{"formula": "VHf2S2Se4", "sg": "C2", "case": "at the lattice parameters of SnHf2S2Se4", "xc": "r2SCAN+rVV10", "remark": "without LO-TO splitting", "highest zone-center phonon [cm⁻¹]": 302}
{"formula": "wurtzite cadmium selenide", "sg": "P63mc", "case": "+0.75% strain applied along the [11-20] axis", "xc": "PBEsol", "remark": "without LO-TO splitting", "highest zone-center phonon [cm⁻¹]": 184}